Q: What does rVV10 give for C6H16ClIN2Zn (C2/c) (at 3 GPa)?
A: The lowest zone-centre optic mode frequency (negative when imaginary) is 29.99 cm-1.

Task: estimate the PBEsol result for monoclinic SnPdCa (P21/c).
Answer: lowest zone-centre optic mode frequency (negative when imaginary) 39.24 cm-1

Task: estimate the PBEsol result for HfMn2Zn3 (P4/mmm) (remark: not the ground state).
Answer: lowest zone-centre optic mode frequency (negative when imaginary) 100.3 cm-1

Q: What does MACE-MPA-0 (machine-learned potential) give for tetragonal Ag2Co4TaTi (P-4m2)?
A: The lowest zone-centre optic mode frequency (negative when imaginary) is 89.90 cm-1.

Task: estimate the BEEF-vdW result for tetragonal Ag2Y3La (P4/mmm).
Answer: lowest zone-centre optic mode frequency (negative when imaginary) 58.25 cm-1

Task: estimate the HSE06 result for orthorhombic GaNiLaSi (Cmcm).
Answer: lowest zone-centre optic mode frequency (negative when imaginary) 85.28 cm-1

Task: estimate the rVV10 result for triclinic C2H2BClF3N (P-1) (at 1.5 GPa).
Answer: lowest zone-centre optic mode frequency (negative when imaginary) 52.23 cm-1

Q: What does PBEsol give for tetragonal CuAu2As (P4/mmm)?
A: The lowest zone-centre optic mode frequency (negative when imaginary) is -47.16 cm-1.

Task: estimate the PBEsol result for tetragonal GeSb2S4 (I-4m2).
Answer: lowest zone-centre optic mode frequency (negative when imaginary) -146.9 cm-1

Q: What does MACE-MPA-0 (machine-learned potential) give for tetragonal GaNaGeSe4 (I-4)?
A: The lowest zone-centre optic mode frequency (negative when imaginary) is 59.76 cm-1.

Q: What does PBEsol give for LaScAl2O6 (P4/mmm)?
A: The lowest zone-centre optic mode frequency (negative when imaginary) is -239.1 cm-1.

Task: estimate the SevenNet-l3i5 (machine-learned potential) result for orthorhombic Zr3GeO (Cmcm).
Answer: lowest zone-centre optic mode frequency (negative when imaginary) 91.27 cm-1

Task: estimate the PET-OMat-S (machine-learned potential) result for tetragonal PdMnYGe2 (I-4m2).
Answer: lowest zone-centre optic mode frequency (negative when imaginary) 82.54 cm-1

Q: What does PBEsol give for ScCuZnAl (F-43m)?
A: The lowest zone-centre optic mode frequency (negative when imaginary) is 130.8 cm-1.

Task: estimate the PET-OMat-S (machine-learned potential) result for tetragonal Ni3IrZr2Si4 (P-4m2).
Answer: lowest zone-centre optic mode frequency (negative when imaginary) 93.34 cm-1

Task: estimate the MACE-MPA-0 (machine-learned potential) result for orthorhombic Al5NiCuCo2Ru (Amm2).
Answer: lowest zone-centre optic mode frequency (negative when imaginary) 72.38 cm-1

Q: What does PBEsol give for wurtzite magnesium selenide (-2.25% uniaxial strain along [1-100], other dimensions held)?
A: The lowest zone-centre optic mode frequency (negative when imaginary) is 50.01 cm-1, the one-third of the trace of the high-frequency dielectric tensor is 4.728 and the static refractive index n(0) averaged over directions is 2.174.
When unstrained MgSe (phase not stated) is measured, the refractive index is 2.42 (at 589 nm). When unstrained MgSe (rock-salt, Fm-3m) is measured, the electronic permittivity is 5.95.

Q: What does PET-OMat-S (machine-learned potential) give for tetragonal Pt2ZrGe3 (I4/mmm)?
A: The lowest zone-centre optic mode frequency (negative when imaginary) is -83.79 cm-1.

Q: What does PBEsol give for tetragonal Cr3HfN2 (P4mm) (remark: doubtful)?
A: The lowest zone-centre optic mode frequency (negative when imaginary) is 132.7 cm-1.

Q: What does PET-OMat-S (machine-learned potential) give for rhombohedral Zn2Ga3Y3N2 (R-3m)?
A: The lowest zone-centre optic mode frequency (negative when imaginary) is -64.61 cm-1.

Task: estimate the PBEsol result for tetragonal BaCs2F4 (I4/mmm).
Answer: lowest zone-centre optic mode frequency (negative when imaginary) -64.65 cm-1

Q: What does SevenNet-0 (machine-learned potential) give for tetragonal Al4MnY2Ge2 (I4/mmm)?
A: The lowest zone-centre optic mode frequency (negative when imaginary) is 60.52 cm-1.

Q: What does PBEsol give for cubic CoIrScSi (F-43m)?
A: The lowest zone-centre optic mode frequency (negative when imaginary) is 174.5 cm-1.

Q: What does SevenNet-l3i5 (machine-learned potential) give for rhombohedral La5P4Sb (R-3m)?
A: The lowest zone-centre optic mode frequency (negative when imaginary) is 50.02 cm-1.

Task: estimate the r²SCAN result for orthorhombic VNb2TaN4 (Pmm2) (at 3 GPa).
Answer: lowest zone-centre optic mode frequency (negative when imaginary) 183.9 cm-1

Task: estimate the LDA result for monoclinic Ge3Si (P21/m) (+2% biaxial strain in the (001) plane).
Answer: lowest zone-centre optic mode frequency (negative when imaginary) 60.96 cm-1

Task: estimate the PBEsol result for tetragonal Rh2ScLuTe2 (P-4m2).
Answer: lowest zone-centre optic mode frequency (negative when imaginary) 109.1 cm-1

Q: What does PBEsol give for orthorhombic TiZnCu2S2Se2 (Fmm2)?
A: The lowest zone-centre optic mode frequency (negative when imaginary) is 56.39 cm-1.

Task: estimate the HSE06 result for orthorhombic InAuSr2 (Amm2).
Answer: lowest zone-centre optic mode frequency (negative when imaginary) 62.07 cm-1

Q: What does PET-MAD-S 1.6+D3(BJ) (machine-learned potential) give for triclinic C20H20S2 (P-1) (at 2 GPa)?
A: The lowest zone-centre optic mode frequency (negative when imaginary) is 57.93 cm-1.

Task: estimate the SevenNet-l3i5 (machine-learned potential) result for C40 chromium disilicide (-1% uniaxial strain along [0001]).
Answer: lowest zone-centre optic mode frequency (negative when imaginary) 117.5 cm-1

Q: What does PBEsol give for trigonal AlNiRu (P3m1)?
A: The lowest zone-centre optic mode frequency (negative when imaginary) is 73.70 cm-1.